## InAl3AsSb3 [Cm], at 3 GPa
PET-OMat-S (machine-learned potential) results
lowest optical-branch frequency at the BZ center (negative for an imaginary mode): 27.88 1/cm

## Co5Pd [P-3m1], at 5 GPa
DFT-r2SCAN results
change in cell volume: -2.280 %